{"formula": "zinc-blende GaAs", "sg": "F-43m, no. 216", "case": "substitutional B on the Ga site complexed with an As-on-Ga antisite defect, most stable configuration of each charge state", "xc": "r2SCAN", "P_min (q = 0), lowest principal value of the elastic dipole tensor Pij (P > 0 for expansion) [eV]": -9.5, "median of the three elastic dipole tensor eigenvalues for the defect with charge 0 (positive when the crystal tends to expand) [eV]": -7.5, "largest eigenvalue of the defect force-dipole tensor at charge 0 (positive when the defect expands the lattice) [eV]": 1.7}
{"formula": "CuAu-I ordered InGaAs2", "sg": "P-4m2", "case": "Mo on Ga's site, an ordered alloy, in its lowest form at each charge", "xc": "HSE06", "remark": "not checked against measurements", "lowest eigenvalue of the elastic dipole tensor in charge state +1, with the Fermi level at the VBM (positive for lattice expansion) [eV]": -0.5, "intermediate principal component of the defect elastic dipole in charge state +1, Fermi energy at the valence-band maximum, positive for a defect that expands the host [eV]": 2.7, "P1 in the +1 charge state for EF = Ev (elastic dipole principal values ordered P1 ≥ P2 ≥ P3, positive for dilatation of the crystal) [eV]": 2.7}